Simulation summary

Task: estimate the HSE06 result for KBC in P6_3/mmc.
Answer: CBM effective mass 0.30 m_e

Q: What does HSEsol give for BaCo2Ge2 in I4/mmm (remark: without LO-TO splitting)?
A: The highest-frequency Γ mode without LO–TO splitting is 325 cm-1.